crystal	system	theory	result
(10-10) surface of β-Si3N4 terminated by NH2 (4.5 nm⁻²) and NH (4.5 nm⁻²)	etch step (*N)SiF3 + HF(g) + NH3(g) → *NH + NH3(g) + SiF4(g) (HF breaking the last Si-N back bond, with NH3 as the proton's relay; once the site has reacted with 2 HF; the site also has a dative bond to *NH2), 1.32 nm² surface cell	r2SCAN+rVV10	length of the newly formed N–H bond in the product 1.02 Å
(100)-oriented ZrN with a clean surface	etch step *NH + HF(g) → F (on 1 Zr) + *NH-H (HF splitting its H-F bond; once the site has reacted with 1 HF), 1.36 nm² surface cell	r2SCAN+rVV10	length of the newly formed N-H bond in the product 1.02 Å